Compound & System & Theory & Remark & Decadic logarithm of the reaction rate constant in cm³ per molecule per second at 100 °C in the high-pressure limit & Decadic logarithm of the reaction rate constant in cm³ per molecule per second at 200 °C in the high-pressure limit & Decadic logarithm of the reaction rate constant in cm³ per molecule per second at 300 °C in the high-pressure limit & Decadic logarithm of the reaction rate constant in cm³ per molecule per second at 400 °C in the high-pressure limit \\
\hline
gas-phase ligand exchange Pt(acac)2 + SiCl$_4$ → Pt(acac)Cl + SiCl$_3$OC(CH$_3$)(CHC(CH$_3$)(O)) & acac: acetylacetonate & transition-state theory with Eckart tunneling on PBE0-D3(BJ)//ωB97X-D3(BJ) & not checked against measurements & -32.7 & -29.0 & -26.6 & -24.9 \\
the gas-phase abstraction Mo((CH3)3CN)2(N(CH3)2)2 + OH → Mo(CH3C(CH2)(CH3)N)((CH3)3CN)(N(CH3)2)2 + H2O & - & transition-state theory with Eckart tunneling on PW6B95-D3(BJ)//ωB97X-D3(BJ) & not checked against measurements; overstated, as the saddle lies below the reactants & -11.3 & -11.8 & -12.1 & -12.3 \\
gas-phase ligand-exchange reaction WH$_2$Br$_3$ + SiH$_4$ → WH$_3$Br$_2$ + SiH$_3$Br & - & transition-state theory with Eckart tunneling on r2SCAN-D4//ωB97X-D3(BJ) & not checked against measurements; strong spin-orbit coupling is left out & -23.2 & -21.2 & -19.9 & -19.0 \\
gas-phase reaction between B(CH$_3$)$_3$ and CH$_3$ yielding B(CH$_2$)(CH$_3$)$_2$ and CH$_4$ by abstraction & - & transition-state theory with Eckart tunneling on PBE0-D3(BJ)//ωB97X-D3(BJ) & - & -15.8 & -15.2 & -14.8 & -14.4 \\
gas-phase reaction Hf(CH3O)(MeCp)2(CH3) + cyclo[NHSiH2NHSiH2] → Hf(NHSiH2NHSiH2(cyclo[C(CH3)CHCHCHCH]))(CH3O)(MeCp)(CH3) & second reactant: a molecular model of a silazane ring of two Si; surface modeled: silicon nitride & transition-state theory with Eckart tunneling on ωB97M-V//ωB97X-D3(BJ) & not checked against measurements; another of the model's groups binds in the highest saddle, which may lie too low; a structure keeps a stray imaginary mode; part of the path wasn't followed, so the barrier may be higher & -29.4 & -26.7 & -24.8 & -23.5 \\
homogeneous gas-phase protolytic reaction between Ru(NH$_2$)F$_4$ and NH$_3$ producing Ru(NH$_2$)$_2$F$_3$ and HF & - & transition-state theory with Eckart tunneling on CCSD(T)//ωB97X-D3(BJ) & the same calculation in ωB97M-V missed its lab check on rates; overstated, as the saddle lies below the reactants; its basis overbinds saddles with such heavy atoms, so the barrier is probably too low & -9.3 & -9.6 & -10.2 & -10.6 \\